DFT results

r2SCAN gives LiSiB (space group F-43m) a conduction-band effective mass of 0.28 m_0.

HSE06 predicts that SrPb<sub>3</sub>S<sub>4</sub> (space group Cmmm) has a computed energy gap of 1.19 eV.